DFT results

compound & space group & theory & result \\
\hline
thallium cadmium platinum sulfide Tl₂Cd₂Pt₃S₆ & R3̄m & HSE06 hybrid DFT & calculated minimum direct band gap 1.60 eV \\
intermetallic La₂Ni₂In & Cmmm & r2SCAN meta-GGA & crystallographic density Dx 7.32 g/cc; energy relative to the most stable decomposition products -12 meV/atom; atomization energy per atom 4.37 eV/atom; total density of states (TDOS) at EF 0.65 per eV per atom \\
scandium beryllium phosphide Sc₆BeP & P2₁/m & r2SCAN meta-GGA & net magnetic moment μ 0.39 μ_B/atom \\
tetragonal O₃PbV & - & r²SCAN+U & crystallographic density Dx 7.42 g/cc; energy relative to the most stable decomposition products 13 meV/atom \\